DFT results

We ran HSE06 on pyrochlore Pb2Ta2O7 (pressurized to 12 GPa) and found that its calculated band gap Eg is 2.38 eV.
We ran HSE06 on CdZnGe4O10 (space group Amm2, No. 38) (under biaxial strain of -1.6% in the (001) plane) and found that its calculated band gap Eg is 2.81 eV.